Simulation summary

a-InGaZnO4 (cooling rate 270 K/ps), O atom (bonded to 2 In and 1 Zn; 3.17 Å from the defect) at interstitial H (charge +1; as a hydroxyl; nearest metals Zn at 2.5 Å, Zn at 2.5 Å, In at 2.7 Å, Ga at 3.0 Å and Ga at 3.0 Å)
functional: r²SCAN
remark: not checked against measurements; a learned potential made the glass; without the cell's charged background, about 0.2 eV higher per unit of positive charge; with the core hole its sign may differ
initial-state contribution to the O 1s binding energy shift from the average over O atoms in the defect-free film: -0.22 eV
change in the atom's initial-state O 1s binding energy on introducing the defect: 0.16 eV